Simulation summary

r²SCAN gives an oxygen–lithium defect pair (O_N–Li_Al) in aluminum nitride (AlN) (q = -1) a mean QTAIM charge q(Al) of 3 atoms 2.4 Å from the centre of the defect of 2.41 e, a mean QTAIM charge q(N) of 3 atoms 2.5 Å from the centre of the defect of -2.35 e, a mean QTAIM charge q(Al) of 2 atoms 3.3 Å from the centre of the defect of 2.40 e, a mean QTAIM charge q(N) of 2 atoms 3.6 Å from the centre of the defect of -2.40 e, a mean QTAIM charge q(Al) of 2 atoms 3.7 Å from the centre of the defect of 2.40 e and a mean QTAIM charge q(N) of 2 atoms 3.9 Å from the centre of the defect of -2.40 e.
HISS gives a vacant O site near the amorphous SiO2/monolayer MoS2 interface (at a depth of 5.5 Å in amorphous SiO2 from interface 2, 2-fold coordinated by Si) (remark: one site in one model; a metastable level in HSE06; not converged with the cell's size; the same calculation in HSE06 missed its lab check) an E_t − E_V (+2/+1, ML MoS2) of 0.11 eV.
rev-vdW-DF2 predicts that CH3 adsorbed on Ru(0001) precovered with 0.6 cymene per nm² (1.59 nm² cell, cymene: p-cymene) (remark: this method missed its lab check on clean surfaces; the clean surface's cell may differ in width) has a ΔE_ads relative to the clean surface (positive = weaker adsorption) of 0.11 eV.
rev-vdW-DF2//r²SCAN+rVV10 gives the ligand transfer F* + SiHCl(CH3)2 → Cl* + SiHF(CH3)2, which hands Cl to a top Hf atom (originally bonded to 5 F and 1 O) on amorphous HfO2 with 6.7×10¹⁴ F atoms/cm² (1.19 nm² surface cell) (remark: r2SCAN+rVV10 missed its lab check on barriers; a higher saddle may lie on the way; a more strongly bound state lies off this path; one patch of a glass that a learned potential made; the barrier may be largely the molecule's release from another site; the surface is metastable, as it has a lower form) an overall energy barrier, desorption included (largest energy rise from any state to any later state) of 1.02 eV.
r²SCAN on r²SCAN+rVV10 geometries gives a C atom (bonded to 3 H and C; one of 2 alike) of intact adsorbed Hf(MeCp)2Me(OMe) on bare Mo(110) surface (0.65 nm⁻² coverage) (remark: partly dissociated, with a bond stretched by over 18%; at best metastable, as a reacted form is lower) a net Bader charge of the carbon atom in the ground state of 0.04 e, an atoms-in-molecules (AIM) charge on C with the core vacancy present and its charge counted of -1.15 e and a Bader electron gain ΔN of the adsorbate in response to core ionization (overestimates the transferred charge) of 0.56.
r²SCAN+rVV10 on rev-vdW-DF2 geometries predicts that an ordered monolayer of the thiol C8H18S (R-SH → RS* + H*, R = octyl, H* on a surface anion) on adsorbate-free β-phase Ga2O3(010) (remark: not checked against measurements; the uncoated surface has a lower, rebuilt form; a small difference, which magnifies errors) has an energy change per molecule added on taking the packing density from 1.46 to 2.91 per nm² (negative if energy is released) of -2.4 eV and an energy change per molecule added on taking the packing density from 2.91 to 4.37 per nm² (negative if energy is released) of -2.0 eV.
ωB97M-V/SMD//B3LYP-D4 gives the aqueous cleavage of the Si-O bond of Si(OSiH3)2(CH3)-OSiH3 (a cluster model of a low-k organosilicate) by water (helped by acetic acid) (3 further explicit waters, etchant at 1 mol/L, associative path) (remark: this method missed its lab check) an electronic energy change on forming the reactant complex from the isolated reactants of -45.6 kJ/mol, an electronic energy of the first transition state (Si-O bond formation) relative to the separated reactants of 8.0 kJ/mol, a ΔE_el(separated reactants → intermediate adduct) of 7.6 kJ/mol, a ΔE_el(TS2, Si–O cleavage + 2 H transfers) vs. separated reactants of 41.0 kJ/mol and an electronic energy change from the isolated reactants to the product complex of -31.1 kJ/mol.
RPBE//rev-vdW-DF2 predicts that (CH3)3CNH2(ads) on Ir(111) at a preadsorbed hfac coverage of 1.9 nm⁻² (1.61 nm² cell, hfac: hexafluoroacetylacetonate) (remark: the same calculation in rev-vdW-DF2 missed its lab check on clean surfaces) has an adsorption energy, with more negative values meaning stronger binding of 0.17 eV.